First-principles data

formula & symmetry & method & heat of formation [eV atom⁻¹] \\
\hline
Mg₂P₂Zn & P3m1, trigonal & r2SCAN+rVV10 & -0.64 \\
GaLa₂O₆Sc & P2₁/c, monoclinic & r2SCAN meta-GGA & -3.40 \\
HgLiMoO₄ & P1̄, triclinic & r2SCAN meta-GGA & -1.84 \\
AuK₂Na₃O₄ & C2/m, monoclinic & r2SCAN+rVV10 & -1.25 \\
BiCuF₆ & R3̄, rhombohedral & HSE06 hybrid DFT & -1.97 \\
CaGe₂ & I4₁/amd, tetragonal & r2SCAN meta-GGA & -0.43 \\
CLu₃N & P3m1, trigonal & HSE06 hybrid DFT & -0.95 \\
Ag₃Cs₃P₂ & R3̄m, rhombohedral & r2SCAN meta-GGA & -0.41 \\